the RPA on formation and cohesion (on r2SCAN's orbitals) gives ordered LiTe0.5S1.5 (P21/c, monoclinic) an atomisation energy per atom within the random phase approximation (RPA) of 3.04 eV per atom and an ACFDT-RPA formation energy of -0.82 eV per atom.
the RPA on formation and cohesion (on r2SCAN's orbitals) gives CuTaNbS4 (P3m1, trigonal) an atomisation energy per atom within the random phase approximation (RPA) of 5.22 eV per atom and an ACFDT-RPA formation energy of -1.05 eV per atom.
the RPA on formation and cohesion (on r2SCAN's orbitals) predicts that Mg2Al2Se4S (P-3m1, trigonal) has an atomisation energy per atom within the random phase approximation (RPA) of 3.70 eV per atom and an ACFDT-RPA formation energy of -1.32 eV per atom.
In experiments on SrCl2 (Fm-3m), the cohesive energy is 295.9 kcal/mol and the formation enthalpy is -828.4 kJ/mol (298 K). the RPA on formation and cohesion (on r2SCAN's orbitals) predicts that fluorite-type SrCl2 (Fm-3m, cubic) has an atomisation energy per atom within the random phase approximation (RPA) of 4.14 eV per atom and an ACFDT-RPA formation energy of -2.85 eV per atom.
the RPA on formation and cohesion (on r2SCAN's orbitals) predicts that hexagonal YSi2 has an atomisation energy per atom within the random phase approximation (RPA) of 4.90 eV per atom and an ACFDT-RPA formation energy of -0.50 eV per atom.
the RPA on formation and cohesion (on r2SCAN's orbitals) gives MgCu4In (F-43m, cubic) an atomisation energy per atom within the random phase approximation (RPA) of 2.94 eV per atom.
the RPA on formation and cohesion (on r2SCAN's orbitals) predicts that Sc3GeS2 (Immm, orthorhombic) has an atomisation energy per atom within the random phase approximation (RPA) of 5.22 eV per atom and an ACFDT-RPA formation energy of -1.69 eV per atom.
the RPA on formation and cohesion (on r2SCAN's orbitals) predicts that ScMg2Zn (I4/mmm) has an atomisation energy per atom within the random phase approximation (RPA) of 2.11 eV per atom and an ACFDT-RPA formation energy of -0.16 eV per atom.